Computed values

HSE06 ΔSCF on r2SCAN+rVV10 geometries gives an O atom (bonded to 2 Ge of the surface) of reacted O2 (split into 2 × O (on Ge)) on clean Ge(100)-p(2×2) with buckled dimers (coverage 0.78 per nm²) (remark: other products may be lower) an O 1s core-level binding energy (CLBE, from the surface's pre-adsorption vacuum level, aligned to one measured peak) of 534.47 eV.

r2SCAN+rVV10//rev-vdW-DF2 gives Al(CH₃)F on the Al-terminated (100) surface of RuAl (remark: the same calculation in rev-vdW-DF2 missed its lab check) an E_form using solid Al and CH₄, HF and H₂ gases as references of -1.67 eV.

HSE06-D3(BJ)//r2SCAN+rVV10 gives the reaction AlCl* + F* + SiCl4(g) → AlCl2* + SiFCl3(g) at the added Al atom (originally bonded to 5 F) on α-AlF₃(01-12) carrying one AlF₃ adspecies (1.92 nm² cell) (remark: not checked against measurements; a state may be metastable) a reaction energy ΔE for taking up the ligand of -0.07 eV.

LAK on r2SCAN geometries gives an O atom (neighbours Zn at 1.97 Å (which has 4 O), Zn at 2.03 Å (4 O), In at 2.19 Å (5 O), In at 2.39 Å (6 O); H at 2.18 Å; 2.18 Å from the defect) at interstitial H (charge 0; as H on metal; nearest metals Zn at 1.7 Å, Zn at 1.9 Å, In at 2.1 Å, In at 2.7 Å and Zn at 3.1 Å) in amorphous indium zinc oxide with an atomic In:Zn ratio of 1:3 (remark: a learned potential made the glass; the structure isn't a minimum in HSE06; this form is never the stable one in HSE06) a s-projected atomic spin population (PAW sphere) of 0.005 electrons and a p-orbital spin population in the atom's PAW sphere of 0.126 electrons.

vdW-DF2 predicts that DMA on clean Cu(111) (coverage 1.14 per nm², intact) has a shortest adsorbate–surface N–Cu distance of 2.28 angstrom.

r2SCAN on HSE06 geometries gives a B_Si-Mg_Si pair in α-quartz SiO₂ (charge -2, spin 1/2, about C1 symmetry, nucleus: Si with 4 O at 1.59 to 1.62 Å, 3.48 Å from the atom with the most spin) (remark: the isotropic part lacks core polarization) an isotropic part of the ²⁹Si hyperfine tensor of 2.81 MHz and an A_dip(²⁹Si) (A∥ = A_iso + 2A_dip) of -0.46 MHz.

ωB97M-V/C-PCM//B3LYP-D4 predicts that the aqueous cleavage of the Ge-O bond of Ge(OH)3-OSiH3 (a cluster model of SiGe's oxide) by water (3 further explicit waters, in pure water, associative path) (remark: this method missed its lab check; in ωB97M-V/SMD it lies below a neighboring minimum, so is no barrier from that side) has a free energy of the second transition state (2 hydrogen transfers) with respect to the isolated reactants at 25 °C of 51.7 kJ/mol, a ΔG(separated reactants → H-transfer TS3) at 25 °C of 44.5 kJ/mol and a ΔG_TS4 relative to the sum of the isolated reactants (Ge-O scission, T = 25 °C) of 39.9 kJ/mol.

optB88-vdW//rev-vdW-DF2 predicts that the elementary step Ta(CH₃)₃Cl₂* + AlH₂* → Ta(CH₃)₃Cl* + AlH₂Cl* on Al-terminated Al₃Ta(110) (remark: this method puts whole depositions too far uphill; an adsorbed state has a lower form, perhaps behind a barrier) has a reaction energy with each species adsorbed separately of -2.19 eV.

r2SCAN+rVV10 gives the reaction MoO2Cl2 → MoO2Cl* + Cl* at a full inhibitor layer of 3-hexyne (bound by hexyne → C6H9* + ½ H2; 3.0 per nm²) on Pt (111), bare (1.67 nm² cell) (remark: not checked against measurements; an unconfirmed saddle) an ETS relative to the separated reactants of 1.36 eV, an activation energy from the adsorbed state of 2.09 eV and a ΔETS = ETS(with inhibitor) − ETS(without inhibitor), best site on each surface of 2.96 eV.

PBEsol ΔSCF on r2SCAN+rVV10 geometries predicts that a C atom (bonded to 3 F and C) of intact adsorbed CF3COOH on surface-hydroxylated m-HfO₂(-111) (2.3 OH_t and 2.3 OH_br per nm²) (coverage 0.76 per nm²) (remark: not checked against measurements; at best metastable, as a reacted form is lower; a bond of the surface opens) has a C 1s binding energy shift relative to C bonded to 3 F and C in gas-phase CF₃COOH of -2.26 eV.

r2SCAN+rVV10//rev-vdW-DF2 predicts that the reaction C2H6* → C2H5* + H* on Si/Ti-terminated Ti5Si3(0001) (remark: not checked against measurements; run without spin, with rev-vdW-DF2's change with spin added; the program warned about an electronic state) has a reaction energy with each species adsorbed separately of -2.01 eV.

DFT (r2SCAN) predicts that Ge (Fd-3m) with As on 3.12% of the Ge sites (1.4×10²¹ cm⁻³) (periodic array of neutral dopants, at the undoped r2SCAN lattice, conduction band edge taken at L) (remark: not checked against measurements) has a shift of the Fermi level relative to the conduction band edge due to spin-orbit coupling (rigid-band undoped host, same electron count) of 0.000 eV.

r2SCAN+rVV10 gives Y-substituted wurtzite GaN (33.3% cation-site substitution) ((0001) film at -2% biaxial strain, one quasi-random Ga32Y16N48 cell, single domain) (remark: this method missed its lab check) a piezoelectric strain coefficient d33,f of a clamped thin film, normal to the film plane of 5.39 pm/V.

DFT (r2SCAN) predicts that an O vacancy holding two H (charge +1; as H2; the missing O was bonded to 4 Ga; nearest metals Ga at 1.9 Å, Ga at 2.2 Å, Ga at 2.3 Å, Ga at 2.3 Å and Ga at 3.3 Å) in amorphous In-Ga oxide (In:Ga = 1:2) (remark: not checked against measurements; a learned potential made the glass; this form is never the stable one in HSE06) has a standard deviation of the complete electron paramagnetic resonance line shape from hyperfine coupling to indium, gallium and hydrogen nuclei of 73.1 mT, a root-mean-square width of the entire electron spin resonance spectrum arising from indium, gallium and hydrogen hyperfine interactions (neglecting the nucleus that broadens it most) of 15.8 mT and a spin-density participation ratio normalised to a cell of about 180 atoms of 0.042.

ωB97M-V//ωB97X-D3(BJ) gives dissociative electron attachment to gas-phase WCl₅(NH₂) yielding Cl⁻ and WCl₄(NH₂) (remark: not checked against measurements; far from the other functionals) a thermodynamic energy threshold E_thr at 0 K of -1.89 eV.

DFT (r2SCAN) gives Ni segregant at the Ti-terminated Ir(111)/TiN(111) coincidence interface (most stable site, one solute atom per 1.02 nm², matched at 16:13 surface cells, rotated by 13.9°, TiN strained by 0.8% and 0.8%) (remark: an idealized interface, with no sites tried inside the TiN) a solute-to-nearest-Ir distance for the Ni solute of 2.62 angstrom, a Bader partial charge of the Ni impurity atom of 0.33 e, a magnetic moment of the Ni solute (Hirshfeld) of 0.00 μ_B and a Voronoi volume of the Ni solute of 13.7 Å3.

HSE06 on r2SCAN geometries predicts that an In atom (neighbours O at 2.02, 2.07, 2.09, 2.25, 2.31 and 2.52 Å; nearest metal Ga at 3.00 Å; 4.8 Å from the defect) at an O vacancy holding one H (charge 0; as H on metal; the missing O was bonded to 1 In, 1 Ga and 2 Zn; nearest metals Ga at 1.9 Å, Zn at 2.4 Å, Zn at 2.5 Å, In at 2.9 Å and Ga at 3.4 Å) in a-InGaZnO₄ (cooling rate 270 K/ps) (remark: a learned potential made the glass; this form is never the stable one in HSE06) has a s-projected atomic spin population (PAW sphere) of -0.001 electrons, a p-orbital spin population in the atom's PAW sphere of -0.001 electrons and a spin-up minus spin-down d occupation in the atom's PAW sphere of 0.000 electrons.

PBE0-D3(BJ)//ωB97X-D3(BJ) predicts that the gas-phase dissociative electron attachment e⁻ + SiI(NMe2)2 → SiI(NMe2) + NMe2⁻ (remark: not checked against measurements) has a thermodynamic energy threshold E_thr at 0 K of 1.66 eV.

DFT (r2SCAN) gives an O atom (of a hydroxyl; neighbours In at 2.16 Å (which has 6 O), In at 2.45 Å (6 O); H at 0.970 Å; 0.97 Å from the defect) at interstitial H (charge +1; as a hydroxyl; nearest metals In at 2.5 Å, In at 2.7 Å, Ga at 3.0 Å, In at 3.2 Å and In at 3.3 Å) in a-In–Ga–Zn–O with cation ratio In:Ga:Zn = 1:4:1 (remark: not checked against measurements; a learned potential made the glass; without the cell's charged background, about 0.2 eV higher per unit of positive charge; with the core hole its sign may differ) an initial-state O 1s binding energy relative to the average for oxygen in the defect-free film of 0.13 eV and an initial-state O 1s core-level binding energy shift relative to the same atom in the defect-free structure of 1.07 eV.

PBEsol on r2SCAN geometries predicts that the recoil ejection of Al from the surface of bare α-Al2O3(1-102) (kick along the outward normal to the Al atom, which has 5 Al-O bonds to the surface and lies 0.41 Å below the highest atom, 1.22 nm² cell at 0 K) (remark: not checked against measurements) has an E_removal (neutral Al to infinite separation, unrelaxed) of 15.67 eV.

RPBE on rescaled r2SCAN geometries gives an unsupported 0.73-nm-thick nanosheet with (110) faces, made of Ag (space group No. 225) (5 atomic layers) a g(EF), electronic density of states per atom at the Fermi level of 0.287 states/(eV atom).

rev-vdW-DF2 gives carbon interstitial in the subsurface region of Pd(100) (1.6 C atoms/nm², most stable site up to 2.15 Å deep) a C local vibrational mode (LVM) frequency, lowest of three, host frozen of 467 cm^-1, a second lowest of the three C normal-mode frequencies in a rigid host of 531 cm^-1 and a highest of the three vibrational frequencies of C (host atoms fixed) of 532 cm^-1.

B2GP-PLYP-D3(BJ)//ωB97X-D3(BJ) gives the gas-phase dissociative ionization e⁻ + AlBr2 → AlBr⁺ + Br + 2 e⁻ (remark: not checked against measurements) a thermodynamic energy threshold E_thr at 0 K of 11.31 eV.

harmonic transition-state theory on optB88-vdW//rev-vdW-DF2 gives the reaction Sc(CH3)Cp2* → ScCp2* + CH3* on Al/Sc-terminated Al3Sc(111) (remark: the same calculation in rev-vdW-DF2 missed its lab check on barriers; the barrier may be far too high, as the path may not begin at the reactant's lowest pose; the saddle is mainly another motion than the bond's breaking) a log10 k_fwd (s⁻¹) at 200 °C of 5.7, a log10 k_fwd (s⁻¹) at 300 °C of 7.0, a log10 k_fwd (s⁻¹) at 400 °C of 7.9 and a log10 of the reverse reaction rate per site in s⁻¹ at unit coverages and 300 °C of 5.0.